DFT results

With r²SCAN+rVV10, we obtain for one Se atom on free-standing graphene with one N_4V_2 centre (a divacancy whose 4 rim atoms are N) (remark: barely checked against measurements) a binding energy at the most stable site (relative to the free atom, positive if bound) of 1.31 eV.

With DD-PBE0 on HSE06 geometries, we obtain for F on O's site next to Ti on Zr's site in monoclinic ZrO2 (P21/c) (charge 0, spin 1/2, on the O site with 3 Zr at a mean 2.09 Å, about C1 symmetry, nucleus: Ti with 6 O at 2.03 to 2.27 Å and 1 F at 2.14 Å, part of the defect and with the most spin) a spin-up minus spin-down electron count in the atom's Voronoi cell of 0.895 electrons.

With r²SCAN+rVV10, we obtain for the band of the antisymmetric C-H stretch of CH3 bonded to O (6 modes per cell) at the reacting site before the step O-Hf(OMe)3* + H2S → O-Hf(OMe)2(SH)* + MeOH (earlier: Hf(OMe)4 monomer binds at O-H and loses OMe as MeOH) on α-cristobalite SiO2(101) with a single-silanol density of 4.9 nm⁻² (1.6 nm² cell) an average length of the bonds undergoing the stretching vibration of 1.095 Å and a Cartesian harmonic force constant k coupling the two atoms along their bond of 29.2 eV/Å².

Calculations on interstitial Co in As2Se3 (C2/m) (with the pure elements as reservoirs) with HSE06 hybrid DFT (remark: a lower state may be missing; a hybrid suits this metal reservoir poorly; not checked against measurements) yield a defect formation energy E^f for a mid-gap Fermi level of -0.21 eV, a lowest-formation-energy charge state at midgap of 1 e, a defect formation energy ΔHD,q (q = +2, EF = EV) of -1.16 eV, a defect formation energy ΔHD,q (q = +1, EF = EV) of -0.72 eV, a defect formation energy ΔHD,q (q = 0, EF = EV) of 0.18 eV and a defect formation energy ΔHD,q (q = -1, EF = EV) of 1.16 eV.

With transition-state theory on rev-vdW-DF2//r²SCAN+rVV10, we obtain for the reaction N-SiF3* + NH3 → N-SiF2(NH2)* + HF (co-reactant's ligand exchange; following N-H* + SiF4 → N-SiF3* + HF; the grafted Si is bonded to one NH of the surface) on (0001) face of β-Si3N4 bearing 6.0 NH2 and 6.0 NH per 100 Å² (1.50 nm² cell) (remark: r2SCAN+rVV10 missed its lab check on barriers; the products lie above the transition state) a log10(kf/s⁻¹) at 300 °C starting from the adsorbed pre-reaction complex of 7.3 and a log10(kf/s⁻¹) at 400 °C starting from the adsorbed pre-reaction complex of 8.1.

With r²SCAN+rVV10, we obtain for the etch step CH2F2(g) → CH2F (on 1 P) + F (on 1 In) (CH2F2 breaking its C-F bond) on clean InP(110) surface (1.47 nm² cell) a r(F-C) at the TS, bond broken of 1.89 Å and a lower bound on the imaginary frequency of the transition state of 471 cm^-1.

Calculations on the reaction HF(g) → HF(surface, split or whole) on initially bare rutile SnO2(110), after adsorbing 4.7 HF per nm² (1.29 nm² cell) with r²SCAN+rVV10 (remark: not checked against measurements; sensitive to the slab's thickness) yield a mean differential reaction energy over the range from zero to this coverage of -2.12 eV and an average ΔE of reaction over the coverage range from 3.1 per nm² to the present coverage of -1.94 eV.

With detailed balance with unit sticking on r²SCAN+rVV10//rev-vdW-DF2, we obtain for the Al/Ru-terminated RuAl(110) surface with adsorbed Al(CH3CH(CH2)CH3)2Cl (remark: the same calculation in rev-vdW-DF2 missed its lab check on binding energies; the slab's lower magnetic state isn't used) a log10 of the rate constant for desorption in s⁻¹ at 200 °C of -11.8, a log10 of the rate constant for desorption in s⁻¹ at 300 °C of -6.3 and a log10 of the rate constant for desorption in s⁻¹ at 400 °C of -2.5.

With HSE06 ΔSCF on r²SCAN geometries, we obtain for an In atom (with a share of the trapped electrons; neighbours O at 2.14, 2.15, 2.19 and 2.43 Å; nearest metal Zn at 2.61 Å; 1.64 Å from the defect) at an O vacancy (charge 0; the missing O was bonded to 1 In and 3 Zn; nearest metals Zn at 1.6 Å, In at 1.6 Å, Zn at 2.2 Å, Zn at 2.8 Å and In at 3.3 Å) in amorphous In-Zn oxide (In:Zn = 1:2) (remark: not checked against measurements; a learned potential made the glass; it may ionize in a larger cell) an In 3d chemical shift in binding energy, referenced to the average of all In sites in the defect-free film of -0.46 eV.

Calculations on an O atom (bonded to 1 In and 2 Ga; 2.95 Å from the defect) at interstitial H (charge +1; as a hydroxyl; nearest metals Zn at 2.3 Å, Ga at 2.4 Å, In at 2.6 Å, Ga at 3.0 Å and In at 3.0 Å) in amorphous In-Ga-Zn oxide (In:Ga:Zn = 3:2:1) with LAK on r²SCAN geometries (remark: such values missed their lab check; a learned potential made the glass) yield a NQCC C_Q for ¹⁷O of 4.56 MHz.

Calculations on an O atom (neighbours Zn at 1.91 Å (which has 4 O), Zn at 2.01 Å (4 O), In at 2.30 Å (6 O)) in amorphous ternary oxide containing indium and zinc in a mole ratio of 2 to 1 (defect-free, quenched sample 5, 1 eV broadening, energy scale calibrated to ZnO's measured peak) with r²SCAN with a full core hole (remark: such values missed their lab check; a learned potential made the glass) yield an onset energy of the oxygen K-edge NEXAFS spectrum at the 0.25 Mb level of 531.22 eV, an absorption-weighted mean photon energy ⟨E⟩ at the O K edge from 528 to 548 eV of 537.92 eV, a 1st peak energy in O K-XANES (of 3 peaks) of 533.8 eV, an O K-edge NEXAFS peak energy (2nd peak out of 3) of 536.5 eV and an E_peak (O K-edge absorption, peak 3 of 3) of 543.6 eV.

With r2SCAN meta-GGA, we obtain for Ti substituting for Si at the coincidence interface of tetragonal WSi2(110) with Ti-terminated TiN(111) (one solute atom per 0.71 nm², matched at 4:9 surface cells, rotated by 0.2°, TiN strained by 1.2% and 0.4%) (remark: not checked against measurements; an idealized interface, with no sites tried inside the TiN; the conductor would break within itself first) an EFS^seg, bulk WSi2 substitutional site to WSi2 fracture surface (negative if bound) of -1.76 eV.